{"formula": "triclinic C16H8F4I2N2O2", "sg": "P-1, No. 2", "xc": "r2SCAN+D3(BJ)", "mean electron effective mass [electron masses]": 1.57}
{"formula": "tetragonal ScTiMn4 intermetallic", "sg": "P4/mmm, No. 123", "xc": "PBEsol+DMFT", "largest lasting moment of a d shell in the paramagnet [μB]": 0.881, "largest instantaneous moment of a d shell [μB]": 2.255, "mass enhancement of the quasiparticles": 1.663}
{"formula": "Mn2NiMoO6", "sg": "R3", "case": "at 6 GPa", "xc": "DFT (r2SCAN)", "remark": "doubtful", "lattice constant a [Å]": 4.997, "lattice constant c [Å]": 13.90, "density [g/cm³]": 5.973, "mean distance to the nearest neighbour [Å]": 1.947, "shortest distance from O to its first shell of neighbours [Å]": 1.897, "longest distance from O to its first shell of neighbours [Å]": 2.157}
{"formula": "cubic IrAg7 intermetallic", "sg": "Fm-3m, No. 225", "case": "pressurized to 3 GPa", "xc": "LDA (VWN)", "density of states within about 0.2 eV of the Fermi level [states/eV per atom]": 0.417}
{"formula": "Mn3WO6", "sg": "R-3", "xc": "GW (G₀W₀@r2SCAN)", "remark": "not the ground state", "onset of strong absorption (10 per μm) [eV]": 2.535, "reflectance at 589 nm [%]": 20.39, "refractive index at 589 nm": 2.647, "extinction coefficient at 589 nm": 0.000, "refractive index at 193 nm": 2.297, "extinction coefficient at 193 nm": 1.041}
{"formula": "monoclinic C10H10Br4", "sg": "P21/c, No. 14", "xc": "rVV10", "lowest optical phonon at the zone centre (negative if imaginary) [cm⁻¹]": 28.26}
{"formula": "L21 ZrRu2Sn", "xc": "DFT-LDA", "volume [Å³ per atom]": 16.2}
{"formula": "TiTa2MoO6", "sg": "R3", "xc": "DFT (r2SCAN)", "remark": "doubtful: it includes the strain energy of another functional's geometry", "formation energy [eV per atom]": -2.42}
{"formula": "hexagonal vanadium indium aluminum carbide (V4InAlC2)", "sg": "P-6m2, No. 187", "case": "pressurized to 6 GPa", "xc": "DFT (r2SCAN)", "lattice constant a [Å]": 2.919, "lattice constant c [Å]": 13.19, "density [g/cm³]": 6.306, "mean distance to the nearest neighbour [Å]": 2.199, "shortest distance from C to its first shell of neighbours [Å]": 2.001, "longest distance from C to its first shell of neighbours [Å]": 2.014}
{"formula": "orthorhombic Mg2PtPd3 intermetallic", "sg": "Cmmm, No. 65", "case": "(001)-plane biaxial strain: +1.5%", "xc": "hybrid DFT (HSE06)", "calculated band gap [eV]": 0.00}
{"formula": "C2H12N12O4", "sg": "C2/c", "case": "at 2 GPa", "xc": "DD-r2SCANH", "calculated band gap [eV]": 4.80}
{"formula": "orthorhombic Pt3Fe3Cu2 intermetallic", "sg": "Cmmm, No. 65", "xc": "DFT (PBEsol)", "remark": "without LO-TO splitting", "highest zone-center phonon frequency [cm⁻¹]": 248}